aqueous conversion of [Y(C2H3O2)(H2O)6]²⁺ (dodecahedral, singlet, ligand bound by 2 carboxyl O) to [Y(C2H3O2)(H2O)8]²⁺ (tricapped trigonal prismatic, singlet, ligand bound by 1 carboxyl O), balanced by liquid water; ligand, in any protonation state: acetate
functional: r2SCAN-D4/SMD//B3LYP-D4 with no outer waters
remark: not checked against measurements
standard ΔG at 25 °C: 13.6 kJ mol⁻¹

aqueous reaction of the F⁻ ion with B(OH)$_2$-OSi(OH)$_3$ (a cluster representing borosilicate glass) that breaks the B-O bond, 3 additional explicit waters, etchant concentration 1 mol/L, associative mechanism, alternative to the lowest-energy path located
functional: LC-ωPBE-D3(BJ)/SMD//B3LYP-D4
remark: this method missed its lab check
activation free energy at 25 °C (largest rise from the reactants or any earlier minimum): 85.2 kJ mol⁻¹

bare cubic TaN(100), distorted, reaction BuPO3H2 → O2P(OH)Bu* + H* (by O-H scission, on the surface's metal atoms; BuPO3H2 = butylphosphonic acid), 1.54 nm² surface unit cell
functional: r2SCAN+rVV10
remark: a structure isn't fully relaxed; the ideal slab's distortion is peculiar to this cell
O–H separation at the saddle point for the bond that breaks: 1.19 angstrom
lower limit of the transition-state imaginary frequency: 1364 cm⁻¹

Mg at the Σ7 (21-30)[0001] symmetric tilt grain boundary in hcp Ru, substituting for Ru 0.8 Å from the boundary plane, one solute atom per 0.61 nm²
functional: r²SCAN
remark: this method missed its lab check
impurity segregation energy with respect to the substitutional position in bulk Ru (negative = attractive): -0.50 eV

baddeleyite-type HfO$_2$, Nb incorporated on the Hf sublattice, charge +1, atom: Hf with 7 O at 2.04 to 2.22 Å, 3.9 Å from the defect
functional: r2SCAN ΔSCF
remark: such values missed their lab check, which had only other elements; the frozen core may make Hf's shifts 10 to 20% too large
Hf 4f binding energy shift with respect to the pristine bulk: 0.29 eV
initial-state contribution to the Hf 4f core-level shift relative to the perfect crystal: 0.31 eV
final-state contribution to the Hf 4f core-level shift relative to the perfect crystal: -0.02 eV

SiHCl2 adsorbed on Si-terminated tetragonal MoSi2(112) precovered with 4.0 N(CH3)2 per nm², 1.24 nm² cell
functional: rev-vdW-DF2
remark: this method missed its lab check on clean surfaces
E$_{form}$ (ref. HCl(g), SiH$_4$(g), H$_2$(g)): -1.82 eV

O vacancy near the amorphous SiO$_2$/amorphous InGaZnO$_4$ interface, layer: amorphous InGaZnO$_4$, distance from interface 1: 1.3 Å, bonded atoms: 1 Ga + 2 In, Fermi level: VBM of a-InGaZnO$_4$, reference: O$_2$ molecules
functional: r²SCAN
remark: one site in one model; not converged with the cell's size; a lower structure may be missing; not checked against measurements
formation energy (q = +2): -0.02 eV

α-Al$_2$O$_3$ in No. 167, O vacancy defect next to Si incorporated on the Al sublattice, q = +1
functional: r²SCAN
remark: such values missed their lab check, which had only other elements
initial-state ΔBE(Al 2p) vs. defect-free crystal (single atom at r = 2.2 Å from defect center): 0.48 eV
initial-state ΔBE(Al 2p) vs. defect-free crystal (single atom at r = 2.4 Å from defect center): 0.64 eV
initial-state ΔBE(Al 2p) vs. defect-free crystal (single atom at r = 2.7 Å from defect center): 0.50 eV
initial-state ΔBE(Al 2p) vs. defect-free crystal (single atom at r = 3.2 Å from defect center): 0.36 eV

H$_2$O adsorbed on hydroxylated tetragonal SrTiO$_3$(001), SrO-terminated, with 3.3 OH bridging two Sr and 3.3 lattice OH per nm², undissociated, 0.83 molecules/nm²
functional: r2SCAN+rVV10
remark: the real surface's reconstruction is left out; the surface is metastable, as it has a lower form
shortest adsorbate–surface O–Sr distance: 2.65 angstrom
shortest O-H···O hydrogen bond length, from the adsorbate's H to the acceptor: 1.66 angstrom
largest change in O-H bond length on adsorption: 0.050 angstrom

non-crystalline InGaZnO$_4$, O atom (bonded to 2 Ga and 1 Zn; to 2 Ga and 2 Zn without the defect; 2.68 Å from the defect) at an O vacancy (charge +2; the missing O was bonded to 1 In and 2 Ga; nearest metals Ga at 1.9 Å, Ga at 2.2 Å, In at 2.3 Å, Zn at 2.8 Å and Zn at 2.9 Å)
functional: r²SCAN
remark: not checked against measurements; a learned potential made the glass; without the cell's charged background, about 0.2 eV higher per unit of positive charge; with the core hole its sign may differ
initial-state ΔBE(O 1s) vs. the O mean in the defect-free film: -0.28 eV
ΔE$_B$(O 1s, initial state) with respect to the same site in the defect-free cell: -0.18 eV

amorphous In-Ga-Zn oxide (In:Ga:Zn = 10:1:1), O atom (bonded to 3 In and 1 Zn at 1.95 to 2.26 Å), defect-free, quenched sample 2
functional: LAK on r2SCAN geometries
remark: such values missed their lab check; a learned potential made the glass
C_Q(¹⁷O): -1.69 MHz

uncovered (110) face of molybdenum, N atom (bonded to 2 C and Ti) of intact adsorbed Ti(NMe2)4, coverage 0.89 × 10¹⁴ cm⁻²
functional: PBEsol ΔSCF on r2SCAN+rVV10 geometries
remark: not checked against measurements; the hole is probably overscreened in this small cell; a charge-transfer final state, so the main line may lie higher
N 1s core-level shift (CLS) from N bonded to 2 C and one Ti in an isolated TDMAT molecule, referred to the vacuum level by adding the adsorbate-free slab's work function: -0.09 eV